EuNiGe3 (I4mm)
functional: r2SCAN
enthalpy of formation: -0.54 eV atom⁻¹

Cs2MnI6 (Fm-3m)
functional: r2SCAN
enthalpy of formation: -1.24 eV atom⁻¹

Nb4Ru (C2/m)
functional: r2SCAN
enthalpy of formation: -0.15 eV atom⁻¹

Y2NiPdAs2 (Pmc21)
functional: MACE-MPA-0 (machine-learned potential)
enthalpy of formation: -1.12 eV atom⁻¹

Sc2In4Te5S3 (Pm)
functional: rev-vdW-DF2
enthalpy of formation: -0.73 eV atom⁻¹

MgBeSi2As4 (I-4)
functional: SCAN
enthalpy of formation: -0.30 eV atom⁻¹

Fe5Co6Si (Immm)
functional: PBEsol
enthalpy of formation: -0.14 eV atom⁻¹

Ag2RhBr6 (P-31m), 2D sheet, 1 monolayer
functional: PBEsol
remark: doubtful: it includes the strain energy of another functional's geometry
enthalpy of formation: -0.47 eV atom⁻¹

MgPd2Zn (P4/mmm)
functional: r2SCAN
enthalpy of formation: -0.66 eV atom⁻¹

Sc2Zr2Se3S3 (Pm)
functional: SevenNet-0 (machine-learned potential)
enthalpy of formation: -1.58 eV atom⁻¹

Ti6AlGaC (F-43m)
functional: PBEsol
enthalpy of formation: -0.47 eV atom⁻¹

Ti3Br5Cl (Cm)
functional: r2SCAN+D3(BJ)
enthalpy of formation: -1.53 eV atom⁻¹

La6As2SbBi3 (C2/m)
functional: BEEF-vdW
remark: doubtful: it includes the strain energy of another functional's geometry
enthalpy of formation: -1.22 eV atom⁻¹

Sc3CP (Cmcm)
functional: PBEsol
enthalpy of formation: -0.98 eV atom⁻¹

Ag3Al (C2/m)
functional: LDA
remark: doubtful: it includes the strain energy of another functional's geometry
enthalpy of formation: -0.09 eV atom⁻¹

CaMg5Ga2 (Immm)
functional: r2SCAN+SOC
remark: doubtful: it includes the strain energy of another functional's geometry
enthalpy of formation: -0.21 eV atom⁻¹

LiCu3ZrSe4 (P-43m)
functional: r2SCAN
enthalpy of formation: -0.85 eV atom⁻¹

Sc5GeS5 (C2/m)
functional: LDA
remark: doubtful: it includes the strain energy of another functional's geometry
enthalpy of formation: -1.92 eV atom⁻¹

Nb2Ru3Al (P4/mmm)
functional: HSE06
remark: doubtful: it includes the strain energy of another functional's geometry
enthalpy of formation: -0.65 eV atom⁻¹

Sr3CaSc2Ag8Ge6 (Fmm2)
functional: PET-MAD-S 1.6 (machine-learned potential)
enthalpy of formation: -0.36 eV atom⁻¹

ScAsS3 (P21/m)
functional: HSE06+D3(BJ)
enthalpy of formation: -1.26 eV atom⁻¹

Sc4Au3Sn (R-3m)
functional: PET-MAD-S 1.6 (machine-learned potential)
enthalpy of formation: -0.79 eV atom⁻¹

Cd3Hg2Zn2S7 (R3m)
functional: PET-OMat-S (machine-learned potential)
enthalpy of formation: -0.52 eV atom⁻¹

PbBPO5 (P3221)
functional: HSE06
enthalpy of formation: -2.24 eV atom⁻¹